Formula & System & Functional & Remark & Shear domain wall thickness in the FK model [nm] \\
\hline
bilayer of HfSSe (Se-Hf-S from the bottom) on HfSSe (S-Hf-Se from the bottom) sliding from AbC AcB to AbC BaC stacking & stacking written from the bottom layer up, anion sites capitalized & rev-vdW-DF2 & the same calculation in r2SCAN+rVV10 missed its lab check; sensitive to the choice of valence shells & 4.37 \\
parallel bilayer MoSi$_2$N$_4$, AbBcBbA BcCaCcB → AbBcBbA CaAbAaC sliding & biaxial strain ε = +4%, site order: bottom to top, uppercase = anion & optB86b-vdW & the same calculation in r2SCAN+rVV10 missed its lab check & 6.11 \\
pair of identically oriented GaS monolayers undergoing interlayer slip from AbbA BccB to AbbA CaaC stacking & biaxial strain ε = +2%, site order: bottom to top, uppercase = anion & optB86b-vdW & the same calculation in r2SCAN+rVV10 missed its lab check & 3.99 \\
bilayer of H-MoSTe (Te-Mo-S from the bottom) on H-MoSTe (S-Mo-Te from the bottom) sliding from AbA BcB to AbA CaC stacking & stacking written from the bottom layer up, anion sites capitalized & rev-vdW-DF2 & the same calculation in r2SCAN+rVV10 missed its lab check; sensitive to the choice of valence shells & 4.04 \\